DFT results

optB88-vdW on rev-vdW-DF2 geometries predicts that an ordered monolayer of the alcohol C12H26O (R-OH → RO* + H*, R = dodecyl, H* on a surface anion) on bare Cu2O(111) (4.84 molecules per nm², 3 per cell) (remark: not checked against measurements; a non-stoichiometric surface may be more stable; not every molecule is bonded to the surface; protons moved, so the layer isn't quite the equation's product; includes a rearrangement of the surface) has an energy of reaction per attached molecule starting from the unfunctionalised substrate and the gas (negative if downhill) of -2.42 eV.